First-principles data

crystal  symmetry  case  functional  remark  result
geikielite (MgTiO3)  -  (0001) surface, 18.7 Å thick film  PBE  -  VBM depth below vacuum 4.26 eV
ZrTi2C3  P-3m1  (10-10) surface, 11.0 Å film  RPBE  -  DOS near EF (about ±0.2 eV) 0.493 states/eV per atom
Mn2IrGe  F-43m  -  vdW-DF2  doubtful: it includes the strain energy of another functional's geometry  ΔHf 0.14 eV per atom
O2 Si1  -  film, in (0001) orientation,, ca. 7 Å thick  PBEsol  -  conduction band minimum below the vacuum level 4.99 eV